First-principles data

CdAlSbS (R3m, #160) | r²SCAN (remark: doubtful) | ⟨ε_∞⟩: 7.647 | directionally averaged lattice thermal conductivity κ_L at 300 K: 9.518 W m-1 K-1 | phonon thermal conductivity perpendicular to the c-axis at 300 K: 10.21 W m-1 K-1 | c-axis κ_lat at 300 K: 8.129 W m-1 K-1 | direction-averaged lattice contribution to the thermal conductivity at 300 K with every element isotopically pure: 9.718 W m-1 K-1 | zero-frequency electronic refractive index (directional average): 2.765
Rb2SeCl4IBr (I4mm, #107), +2.4% biaxial strain in the (110) plane, other dimensions held | GGA-PBEsol | ⟨ε_∞⟩: 3.989 | zero-frequency electronic refractive index (directional average): 1.997
KInO2 (P63/mmc, #194) | HLE16 | ⟨ε_∞⟩: 3.202 | zero-frequency electronic refractive index (directional average): 1.790 | optical birefringence (extraordinary minus ordinary): -0.155
CuGeNO (Pmc21) | r²SCAN+D3(BJ)-ATM | ⟨ε_∞⟩: 5.178 | zero-frequency electronic refractive index (directional average): 2.276
Ca4PBiBrCl (P2/m, #10) | r²SCAN+D3(BJ)-ATM (remark: doubtful) | ⟨ε_∞⟩: 5.806 | zero-frequency electronic refractive index (directional average): 2.409
Al4GeSb2Te (I-42m, #121) | GGA-PBEsol (remark: doubtful) | ⟨ε_∞⟩: 11.94 | zero-frequency electronic refractive index (directional average): 3.456
InGaYP3 (P63mc) | GGA-PBEsol (remark: doubtful) | ⟨ε_∞⟩: 10.60 | zero-frequency electronic refractive index (directional average): 3.256
KNaTeBrCl5 (P1, #1) | r²SCAN | ⟨ε_∞⟩: 2.965 | zero-frequency electronic refractive index (directional average): 1.722
CsVOBrCl3 (P1, #1), +2% biaxial strain in the (100) plane, other dimensions held | r²SCAN (remark: doubtful) | ⟨ε_∞⟩: 3.116 | zero-frequency electronic refractive index (directional average): 1.765
LiAgIn2Se3Te (P1, #1) | GGA-PBEsol (remark: doubtful) | ⟨ε_∞⟩: 8.339 | zero-frequency electronic refractive index (directional average): 2.888
TlInPbBr2I2 (Cm, #8) | GGA-PBEsol | ⟨ε_∞⟩: 6.698 | zero-frequency electronic refractive index (directional average): 2.588
Ag2AlGaS2Te2 (P1, #1) | r²SCAN | ⟨ε_∞⟩: 7.250 | zero-frequency electronic refractive index (directional average): 2.693
Cs2PbBr3I (I4mm) | r²SCAN | ⟨ε_∞⟩: 3.432 | zero-frequency electronic refractive index (directional average): 1.853
SrNb2O6 (C2/m, #12) | r²SCAN+D3(BJ)-ATM | ⟨ε_∞⟩: 3.865 | zero-frequency electronic refractive index (directional average): 1.966
LiAgGa2Se3Te (P1) | GGA-PBEsol (remark: doubtful) | ⟨ε_∞⟩: 8.128 | zero-frequency electronic refractive index (directional average): 2.851
Zn4SeS3F4 (P1) | r²SCAN | ⟨ε_∞⟩: 3.361 | zero-frequency electronic refractive index (directional average): 1.833
Sr3CaN2F2 (R-3m, #166) | r²SCAN+D3(BJ)-ATM | ⟨ε_∞⟩: 4.207 | zero-frequency electronic refractive index (directional average): 2.051
KTlCu2Cl4 (I222) | GGA-PBEsol | ⟨ε_∞⟩: 3.895 | zero-frequency electronic refractive index (directional average): 1.974
Rb2InBiI6 (R3, #146) | r²SCAN (remark: doubtful) | ⟨ε_∞⟩: 5.734 | zero-frequency electronic refractive index (directional average): 2.394
MgNb2O6 (C2/m, #12) | r²SCAN (remark: doubtful: the cells may differ in a second way, such as a distortion that only some of them made, so their differences needn't come from the stated change) | ⟨ε_∞⟩: 4.125
MgCdSSe (Pmc21, #26) | DFT-LDA | ⟨ε_∞⟩: 5.540 | zero-frequency electronic refractive index (directional average): 2.354
GaB4N3P2 (Imm2, #44) | GGA-PBEsol (remark: doubtful) | ⟨ε_∞⟩: 7.957 | directionally averaged lattice thermal conductivity κ_L at 300 K: 7.822 W m-1 K-1 | direction-averaged lattice contribution to the thermal conductivity at 300 K with every element isotopically pure: 7.983 W m-1 K-1 | zero-frequency electronic refractive index (directional average): 2.821
BaCa2I2Br4 (C2) | r²SCAN+D4 | ⟨ε_∞⟩: 3.088 | zero-frequency electronic refractive index (directional average): 1.757
LiNbTe2 (P63/mmc) | GGA-PBEsol (remark: doubtful) | ⟨ε_∞⟩: 15.57 | zero-frequency electronic refractive index (directional average): 3.947
CsSnTeS2 (P1, #1) | r²SCAN | ⟨ε_∞⟩: 5.066 | zero-frequency electronic refractive index (directional average): 2.251
Sr2Ca2Mg2P2BiSb (Cm) | GGA-PBEsol (remark: doubtful) | ⟨ε_∞⟩: 9.981 | zero-frequency electronic refractive index (directional average): 3.159
Al3InPAsSb2 (Amm2, #38) | r²SCAN+D3(BJ) (remark: doubtful) | ⟨ε_∞⟩: 9.833 | zero-frequency electronic refractive index (directional average): 3.136
SrMgO2 (I41/amd) | SG4 | ⟨ε_∞⟩: 3.814 | zero-frequency electronic refractive index (directional average): 1.953 | optical birefringence (extraordinary minus ordinary): -0.062
B2AsP (Cm, #8) | r²SCAN | ⟨ε_∞⟩: 8.954 | zero-frequency electronic refractive index (directional average): 2.992
ZnCdHfO4 (Amm2, #38) | r²SCAN+D3(BJ)-ATM | ⟨ε_∞⟩: 4.420 | zero-frequency electronic refractive index (directional average): 2.102
LiAgAl2Te2Se2 (C2, #5) | GGA-PBEsol | ⟨ε_∞⟩: 6.925 | zero-frequency electronic refractive index (directional average): 2.632
Ba2BO3Br (P-3m1, #164) | GGA-PBEsol | ⟨ε_∞⟩: 3.357 | zero-frequency electronic refractive index (directional average): 1.832 | optical birefringence (extraordinary minus ordinary): -0.045